Crystal  System  Theory  Remark  Bond dissociation energy at 0 K [eV]
gas-phase dissociation VCp(OH) → V(OH) + Cp  -  B2GP-PLYP-D3(BJ)//ωB97X-D3(BJ)  not checked against measurements  4.69
gas-phase dissociation MoCp(NH2)2 → MoCp(NH2) + NH2  -  CCSD(T)//ωB97X-D3(BJ)  not checked against measurements; a ground state's spin is unsure  3.14
gas-phase dissociation Hf(allyl)(NMe2)3 → Hf(allyl)(NMe2)2 + NMe2  -  r2SCAN-D4//ωB97X-D3(BJ)  not checked against measurements  3.28
gas-phase dissociation NiH(iPr-amd) → Ni(iPr-amd) + H  iPr-amd: N,N'-diisopropylacetamidinato  B2GP-PLYP-D3(BJ)//ωB97X-D3(BJ)  not checked against measurements  2.05
gas-phase dissociation SbMe2(NEt2) → SbMe(NEt2) + CH3  -  ωB97M-V//ωB97X-D3(BJ)  not checked against measurements  2.44
gas-phase dissociation WO2(NEt2)2 → WO(NEt2)2 + O  -  B2GP-PLYP-D3(BJ)//ωB97X-D3(BJ)  not checked against measurements  7.33
gas-phase dissociation PdCl2(tmeda) → PdCl(tmeda) + Cl  tmeda: tetramethylethylenediamine  B2GP-PLYP-D3(BJ)//ωB97X-D3(BJ)  not checked against measurements  3.38
gas-phase dissociation YH(NEtMe)2 → YH(NEtMe) + NEtMe  -  B2GP-PLYP-D3(BJ)//ωB97X-D3(BJ)  not checked against measurements  3.72
Cr(CO)₅(PH₃)(g) dissociating to Cr(CO)₅(g) and PH₃(g)  -  B2GP-PLYP-D3(BJ)//ωB97X-D3(BJ)  not checked against measurements  1.91
the gas-phase dissociation TeMe(NHtBu) → TeMe + NHtBu  -  B2GP-PLYP-D3(BJ)//ωB97X-D3(BJ)  not checked against measurements  2.03
gas-phase bond fission of OsOF₄ yielding OsOF₃ + F  -  CCSD(T)//ωB97X-D3(BJ)  not checked against measurements; some of this molecule's thresholds have a large triples correction  3.61
gas-phase dissociation TeMe(NiPr2) → TeMe + NiPr2  -  B2GP-PLYP-D3(BJ)//ωB97X-D3(BJ)  not checked against measurements  1.72